{"compound": "Ta3Nb4Mo", "space_group": "Im-3m", "method": "DFT-LDA", "calculated band gap [eV]": 0.0}
{"compound": "InAl2N3", "space_group": "Cc", "system": "(010) slab, 4.9 Å film", "method": "HSE06 hybrid DFT", "calculated band gap [eV]": 1.9}
{"compound": "TaW5", "space_group": "C2/m", "system": "(100) slab, 19.0 Å film", "method": "HSE12s", "calculated band gap [eV]": 0.0}
{"compound": "Ti2Al", "space_group": "P63/mmc", "method": "HSE06 hybrid DFT", "calculated band gap [eV]": 0.0}
{"compound": "corundum-type In2O3", "system": "(0001) slab, 7.3 Å film", "method": "GW (G0W0@r²SCAN)", "calculated band gap [eV]": 3.6, "experiment": "bulk In2O3 (corundum (α), R-3c): optical gap 3.7 eV"}
{"compound": "LaCoNiAs2", "system": "(100) surface slab, about 8 Å thick", "method": "HSE06 hybrid DFT", "calculated band gap [eV]": 0.0}
{"compound": "VGa2Al8", "space_group": "P-1", "system": "(001) slab, 13.9 Å film", "method": "DFT-LDA", "calculated band gap [eV]": 0.0}
{"compound": "MgHgS2", "system": "(010) film, about 9 Å thick (on the ordered crystal's own axes), with Zn for the outermost Hg", "method": "r2SCAN meta-GGA", "calculated band gap [eV]": 2.4}